Crystal & Case & Theory & Remark & BE(O 1s) relative to E$_{vac}$ of the surface prior to adsorption (single-line experimental calibration) [eV] & O 1s binding energy shift relative to the substrate peak [eV] \\
\hline
α-cristobalite SiO$_2$(101) slab with single (Q3) silanols at a coverage of 4.9 nm⁻² & surface O atom (bonded to Si, and to Mn of the adsorbate; 0.4 Å below the adsorbate-free surface's top heavy atom) beside the adsorbed product of the step O-Mn(EtCp)* + H2O → O-Mn(OH)* + EtCpH (earlier: Mn(EtCp)2 binds at O-H and loses EtCp as EtCpH), surface coverage 0.61 nm⁻² & PBEsol ΔSCF on r2SCAN+rVV10 geometries & its lab check passed, but had no case like this; the product may have lower forms & 536.66 & -1.28 \\